DFT results

According to LAK on r2SCAN geometries, an In atom (bonded to 5 O at 2.08 to 2.31 Å) in InGaZnO4 in a low-density amorphous state at 4.75 g/cm³ (melt-quench model no. 4, without defects) (remark: such values missed their lab check, which had only other elements; a learned potential made the glass) has a QCC C_Q for In-115 of 280 MHz.